Calculated properties

* Hf(SCN)2S [C2/m]: DFT (r2SCAN) clamped-ion dielectric permittivity ε(∞) 4.74
* NaAlSiS4 [I222]: DFT (r2SCAN) clamped-ion dielectric permittivity ε(∞) 3.83, lowest Γ-point optical vibrational wavenumber 48 cm^-1, ω$_{max}$(Γ) with LO–TO splitting 583 cm^-1, mean polar phonon frequency 68 cm^-1
* ordered PbBr$_{0.5}$Cl$_{1.5}$ [R3m, rhombohedral]: DFT (r2SCAN) clamped-ion dielectric permittivity ε(∞) 4.49
* anti-Ruddlesden-Popper Sr$_4$Sb$_2$O [I4/mmm, tetragonal]: DFT (r2SCAN) clamped-ion dielectric permittivity ε(∞) 7.18